First-principles data

ZrHfCS (R3m) | MS-B86bl | density of states within about 0.4 eV of the Fermi level: 0.167 states/eV per atom
TiV3In2 (Amm2) | r²SCAN | density of states within about 0.4 eV of the Fermi level: 1.025 states/eV per atom | shear modulus (Hill average): 74.08 GPa | Young's modulus (Hill average): 187.7 GPa | energy of mixing from V2In and Ti2In in the I4/mmm structure: 53.84 meV/atom | Poisson's ratio (Hill average): 0.267 | longitudinal speed of sound in a polycrystal: 5.674 km/s
TiCu2 (P63/mmc), Zn substituting for Cu (site 1 of 2), 1 in 24 | PBEsol | density of states within about 0.4 eV of the Fermi level: 1.037 states/eV per atom | spin polarisation near the Fermi level: 24.78 % | net spin moment of the cell: 15.58 μB | largest spin moment on one atom: 0.961 μB
Mg2YPd4Zn (R-3m), neutral Zn vacancy, 32-atom cell | PBEsol | density of states within about 0.4 eV of the Fermi level: 0.428 states/eV per atom
Cu4Ge2Te5Se (P1) | PBEsol | density of states within about 0.4 eV of the Fermi level: 0.287 states/eV per atom | energy of mixing from Cu2GeSe3 and Cu2GeTe3 in the Cmc21 structure: 3.685 meV/atom
AlGa2Ni3 (P-3m1), Zn_Ga center, site fraction 1/12 | AM05 | density of states within about 0.4 eV of the Fermi level: 0.472 states/eV per atom
InSn2AgTe4 (P2/m) | r²SCAN+SOC | density of states within about 0.4 eV of the Fermi level: 0.357 states/eV per atom
SnGe9 (Imm2), neutral Ge vacancy (site 5 of 5), 30-atom cell | r²SCAN | density of states within about 0.4 eV of the Fermi level: 0.209 states/eV per atom